Calculated properties

At the LDA on r2SCAN+rVV10 geometries level, free-standing wz-AlN(0001) (bulk space group P6_3mc, thickness of 4 cation layers) (2×2 cell, with 1 × (N³⁻ added on the positive face and N³⁻ taken off on the negative face) per 33 Å² cell) (remark: not checked against measurements; unsure, as the film's gap is nearly or fully closed in r2SCAN+rVV10; rough, as the bare film leaves this phase) shows an energy change from the bare film (per pair of charges put on the faces, negative if favorable) of 4.688 eV.
According to r2SCAN-D4//PBE0-D3(BJ), the gas-phase reaction Ir(allyl)(CO)2 + NH3 → Ir(NH2)(CO)2 + propene (remark: not checked against measurements) has a reaction enthalpy at 298 K of 65.7 kJ/mol.
According to rev-vdW-DF2//r2SCAN+rVV10, HfCl₄ adsorbate on a clean Cu₂O(111) substrate (coverage 0.81 per nm², intact) (remark: not checked against measurements; partly dissociated, with a bond stretched by over 18%; the gap nearly closes, so it's sensitive to the cell and method; a bond of the surface opens) has an adsorption energy (negative if bound) of -3.24 eV.
According to binary-encounter-Bethe (BEB) theory on Hartree-Fock orbitals with an ωB97M-V threshold, gaseous MoI (name: molybdenum monoiodide) (remark: not checked against measurements; its ionization threshold is unsure; Hartree-Fock's electronic state may differ from DFT's) has a total electron-impact ionization cross section at 8 eV of 0.0390 Å², a total electron-impact ionization cross section at 10 eV of 0.970 Å², a total electron-impact ionization cross section at 12 eV of 2.61 Å², a total electron-impact ionization cross section at 15 eV of 5.04 Å², a total electron-impact ionization cross section at 20 eV of 7.85 Å² and a total electron-impact ionization cross section at 30 eV of 10.7 Å².
According to LAK on r2SCAN geometries, a Ga atom (neighbours O at 1.79, 1.89 and 1.90 Å; nearest metal Ga at 2.98 Å; 1.7 Å from the defect) with the most spin in its sphere at an O vacancy (charge +1; the missing O was bonded to 1 In, 1 Ga and 2 Zn; nearest metals Ga at 1.7 Å, In at 2.4 Å, Zn at 2.4 Å, Zn at 2.9 Å and Zn at 3.4 Å) in a-InGaZnO₄ model prepared by cooling at 270 K/ps (remark: a learned potential made the glass; the structure isn't a minimum in HSE06; this form is never the stable one in HSE06) has a net s spin on the atom (in its PAW sphere) of 0.079 electrons, a net p spin on the atom (in its PAW sphere) of 0.091 electrons and a net d spin on the atom (in its PAW sphere) of 0.012 electrons.
According to r2SCAN, an O atom (bonded to 2 Ga and 1 Zn; 3.86 Å from the defect) at interstitial H (charge +1; as a hydroxyl; nearest metals In at 2.5 Å, In at 2.7 Å, Ga at 3.0 Å, In at 3.2 Å and In at 3.3 Å) in amorphous mixed oxide of indium, gallium and zinc in the atomic proportions 1:4:1 (remark: such values missed their lab check; a learned potential made the glass) has a quadrupole coupling C_Q of ¹⁷O of 5.14 MHz and a field-gradient asymmetry η of 0.25.
At the ωB97M-V/SMD//B3LYP-D4 level, Sc–N bond cleavage in Sc(OH)₂(H₂O)-NHSc(OH)₂(H₂O) (a cluster model of ScN) by F⁻ in aqueous solution (3 further explicit waters, etchant at 1 mol/L, a path on which the metal first binds the new group) (remark: this method missed its lab check; the change with temperature is unreliable; the metal has fewer neighbors than in many solids, so may react far more easily than its film; the metal may hold too few waters; ωB97M-V's barriers on metals are below measured ones; forms with a further bridge, which can be much lower, were left out) shows a Gibbs energy barrier at 80 °C (largest rise from the reactants or any minimum reached first) of 47.9 kJ/mol and a log10 of the Eyring rate per bond in s⁻¹ (80 °C, 1 mol/L of etchant) of 5.8.
According to r2SCAN, a Zn atom (with a share of the trapped electrons; neighbours O at 1.94, 1.98 and 2.02 Å; nearest metal In at 2.80 Å; 2.51 Å from the defect) at interstitial H (charge -1; as a hydroxyl; nearest metals In at 2.3 Å, Zn at 2.4 Å, In at 2.5 Å, Zn at 2.5 Å and In at 2.7 Å) in amorphous mixed oxide of indium, gallium and zinc in the atomic proportions 4:1:1 (remark: such values missed their lab check; a learned potential made the glass; it may ionize in a larger cell; metals trap two of the electrons, and in HSE06 such forms are almost never as stable as charge +1) has a quadrupole coupling C_Q of ⁶⁷Zn of 19.2 MHz and a field-gradient asymmetry η of 0.12.
At the ωB97M-V/C-PCM//B3LYP-D4 level, SiCl₂(OH)-Cl + H₃O⁺(aq) (acid hydrolysis, Si–Cl cleavage) (3 further explicit waters, etchant at 1 mol/L, associative path) (remark: this method missed its lab check; probably too high, as the hydronium must stay beside the bond) shows a Gibbs energy of the reactant complex relative to the separated reactants (25 °C) of 37.4 kJ/mol, a Gibbs energy of the first transition state relative to the separated reactants (Si-O forms, 25 °C) of 77.7 kJ/mol, a Gibbs energy of the first intermediate relative to the separated reactants (adduct, 25 °C) of 85.8 kJ/mol, a Gibbs energy of the second intermediate relative to the separated reactants (adduct, 25 °C) of 78.9 kJ/mol, a Gibbs energy of the third transition state relative to the separated reactants (Si-Cl breaks, 25 °C) of 85.5 kJ/mol and a Gibbs energy of the product complex relative to the separated reactants (25 °C) of 43.4 kJ/mol.
According to r2SCAN, a Ga atom (neighbours O at 1.91, 1.92, 1.94, 1.96 and 1.98 Å; nearest metal Ga at 2.83 Å; 4.82 Å from the defect) at an O vacancy (charge +1; the missing O was bonded to 2 Ga and 1 Zn; nearest metals Ga at 1.6 Å, Zn at 2.0 Å, Ga at 2.5 Å, Ga at 2.8 Å and Ga at 3.2 Å) in amorphous gallium zinc oxide with an atomic Ga:Zn ratio of 5:1 (remark: not checked against measurements; a learned potential made the glass; this method's Ga and In couplings were 30 to 70% too small in two measured radicals; the isotropic part lacks core polarization; this form is never the stable one in HSE06) has an isotropic ⁶⁹Ga hyperfine coupling of 60.1 MHz, a principal ⁶⁹Ga hyperfine value (smallest in size) of 58.4 MHz, a principal ⁶⁹Ga hyperfine value (middle in size) of 58.5 MHz and a principal ⁶⁹Ga hyperfine value (largest in size) of 63.4 MHz.
At the r2SCAN+rVV10 level, a single Ni atom on free-standing graphene with an O-doped divacancy (4 rim C atoms replaced by O) (where it lands) (remark: this method missed its lab check) shows a distance from the sheet's mid-plane of 0.02 Å.
At the r2SCAN level, HfO₂ in the tetragonal P42/nmc phase with 12.5% cerium substitution on the cation sublattice (stress-free, one quasi-random Hf28Ce4O64 cell) (remark: the same calculation in r2SCAN+rVV10 missed its lab check; the tetragonal cell is distorted, and is tetragonal only on average) shows a mean static permittivity (at fixed strain) of 27.4, a lowest principal static permittivity (at fixed strain) of 24.5, a middle principal static permittivity (at fixed strain) of 28.2 and a highest principal static permittivity (at fixed strain) of 29.5.
According to B3LYP-D4/C-PCM with no outer waters, aqueous [IrCl(H2O)5]³⁺ (octahedral, doublet) has a O-H bond length of the most positive H of 0.979 Å, a zero-point energy of 353.9 kJ/mol and a coordination number of Ir of 6.
At the HSE06 ΔSCF on r2SCAN geometries level, an amorphous mixed oxide of indium, gallium and zinc in the atomic proportions 10:1:1 (defect-free) (remark: such values missed their lab check; a learned potential made the glass) shows a change in the mean binding-energy difference O 1s less In 3d (relative to crystalline In2O3, highest of 4 quenched samples) of -0.06 eV, a scatter (1σ) of the change in the mean binding-energy difference O 1s less In 3d (over 4 quenched samples) of 0.06 eV, a change in the mean binding-energy difference O 1s less Zn 2p (relative to crystalline ZnO, mean over 4 quenched samples) of -0.48 eV, a change in the mean binding-energy difference O 1s less Zn 2p (relative to crystalline ZnO, lowest of 4 quenched samples) of -0.58 eV, a change in the mean binding-energy difference O 1s less Zn 2p (relative to crystalline ZnO, highest of 4 quenched samples) of -0.29 eV and a scatter (1σ) of the change in the mean binding-energy difference O 1s less Zn 2p (over 4 quenched samples) of 0.13 eV.
According to r2SCAN+rVV10, the reaction Si-H* + BuPO3H2 → Si-O2P(OH)Bu* + H2 (BuPO3H2 = butylphosphonic acid) on H-terminated Si(100)-(2×1), one H per surface dimer atom (1.18 nm² cell) has a length of the new O-Si bond in the product of 1.68 Å.
At the ωB97M-V/C-PCM//B3LYP-D4 level, the wet-etch step in which HCl in water breaks the Al-O bond of the Al₂O₃ cluster model AlF₂(H₂O)-OAl(OH)₂(H₂O) (3 further explicit waters, etchant at 1 mol/L, its parts already together, a path on which the metal first binds the new group) (remark: this method missed its lab check; the change with temperature is unreliable; the metal has fewer neighbors than in many solids, so may react far more easily than its film; the metal may hold too few waters; ωB97M-V's barriers on metals are below measured ones; forms with a further bridge, which can be much lower, were left out) shows a log10 of the Eyring rate per bond in s⁻¹ (80 °C, 1 mol/L of preassociated etchant) of 6.4.
According to r2SCAN+rVV10, substitutional V at the Mo site in freestanding monolayer 2H-MoS₂ under 2% biaxial tensile strain has a most stable charge with Fermi level in mid gap of -1 e.
At the PBEsol (partly with r2SCAN force constants) + T-matrix and Boltzmann transport level, Se on P's site in zinc-blende InP [F-43m] (charge +1, no free-carrier scattering, 1e20 defects/cm³) (remark: the same calculation in r2SCAN missed its lab check on dopants that give free carriers) shows a lattice thermal conductivity at 300 K (with only the defect's mass change) of 38.0 W/(m K).
According to r2SCAN, diffusion of the Mo self-interstitial along the coincidence interface of tetragonal MoSi2(110) with Ti(0001) (matched at 4:9 surface cells, rotated by 0.1°, Ti strained by 2.8% and 2.5%) (remark: this method missed its lab check; an idealized interface; metastable, as the host can rebuild around the defect) has a segregation energy from the same defect in bulk MoSi2 (negative if bound) of -5.61 eV.
According to RPBE//rev-vdW-DF2, SiH2I2 adsorbed on Si-terminated ZrSi2(021) (axes c < a < b) (remark: the same calculation in rev-vdW-DF2 missed its lab check; some starts fell apart, so it may be short-lived) has an adsorption energy (negative if bound) of 0.38 eV and a formation energy (against HI(g), SiH4(g) and H2(g)) of -0.84 eV.
According to ωB97X-D3(BJ), the transition state of the gas-phase reaction MoO2Br2 + SiH3OSiOSiH3 → MoO2(SiBr(OSiH3)2)Br (singlet path, step 2 of 2; second reactant: a molecular model of a twofold Si, which is a silylene; surface modeled: silica) has a Mo-Br distance (bond that the reaction breaks) of 3.27 Å, a Mo-Br Mayer bond order (bond that the reaction breaks) of 0.18, a Mo-Si distance (bond that the reaction forms) of 2.51 Å, a Mo-Si Mayer bond order (bond that the reaction forms) of 0.89, a Si-Br distance (bond that the reaction forms) of 2.24 Å and a Si-Br Mayer bond order (bond that the reaction forms) of 1.05.
At the scalar-relativistic r2SCAN level, the Ar + Ru system (two neutral atoms in free space) (lowest electronic state found) shows an energy of the next electron configuration found above the lowest (1.8 Å apart) of 0.09 eV, an energy of the next electron configuration found above the lowest (2 Å apart) of 0.07 eV, an energy of the next electron configuration found above the lowest (2.2 Å apart) of 0.11 eV, an energy of the next electron configuration found above the lowest (2.4 Å apart) of 0.13 eV, an energy of the next electron configuration found above the lowest (2.6 Å apart) of 0.11 eV and an energy of the next electron configuration found above the lowest (2.8 Å apart) of 0.09 eV.
At the ωB97M-V//ωB97X-D3(BJ) level, gaseous Nb(NEt2)3 (name: tris(diethylamido)niobium) (remark: not checked against measurements) shows a vertical ionization energy of 5.47 eV, an adiabatic ionization energy (the cation is rearranged) of 4.86 eV, an adiabatic electron affinity of 0.32 eV and an anion vertical detachment energy of 0.76 eV.
At the PBEsol level, SrTl₂ [No. 194] (r2SCAN structure) shows a product ρλ of resistivity and mean free path (constant mean free path, along a) of 35.6 ×10⁻¹⁶ Ω m², a product ρλ of resistivity and mean free path (constant mean free path, along c) of 35.8 ×10⁻¹⁶ Ω m² and a product ρλ of resistivity and mean free path (constant mean free path, from the conductivity's mean over directions) of 35.7 ×10⁻¹⁶ Ω m².